Crystal & Symmetry & System & Theory & Remark & Result \\
\hline
Ag$_{2}$Ba$_{2}$Se$_{3}$ & P-1 & neutral Se monovacancy (3-fold site), simulation box of 28 atoms & hybrid DFT (HSE06) & - & calculated widest gap in the density of states around E$_{F}$ 1.944 eV; calculated ε(lowest unoccupied) − ε(highest occupied) 1.944 eV \\
Cu$_{2}$MoTi$_{5}$ & I4/mmm & neutral Mo monovacancy, simulation box of 32 atoms & DFT (r2SCAN) & - & mean outward NN displacement Δr around the defect -0.053 angstrom; maximum host-atom displacement 0.111 angstrom \\
GaNbHf$_{2}$ & P4/mmm & - & DFT-PBEsol & without LO-TO splitting & highest-frequency Γ mode without LO–TO splitting 184 cm-1 \\
K$_{2}$H$_{6}$CoP$_{2}$O$_{8}$ & C2/m & neutral H monovacancy (next to 1 O), simulation box of 38 atoms & BLYP & - & net magnetic moment of the simulation cell (spin only) 7 μ_B; largest atomic spin magnetic moment 2.847 μ_B \\
SrScIn & P4/nmm & - & DFT-PBEsol & - & second-order elastic constant C$_{33}$ 53.59 GPa; second-order elastic constant C$_{44}$ 17.60 GPa; VRH Poisson's ratio 0.291; longitudinal sound velocity v$_{l}$ (polycrystalline) 3.681 km s⁻¹; isotropic aggregate V$_{S}$ 1.999 km s⁻¹; Debye temperature derived from elastic moduli 211.3 K \\
Si$_{7}$C$_{4}$Ge$_{3}$ & P1 & neutral Si monovacancy (site 5 of 7), simulation box of 28 atoms & hybrid DFT (HSE06) & - & average DOS within approximately ±0.4 eV of the Fermi level 0.118 states/eV per atom \\
La$_{2}$OSe$_{2}$(110) surface & Cmc2$_{1}$ & 16.1 Å thick film & DFT (LDA) & - & ionization potential 5.13 eV \\
Ni$_{4}$Ir(101) surface & I4/m & 9.0 Å thick film & DFT (r2SCAN) & doubtful & work function 4.67 eV \\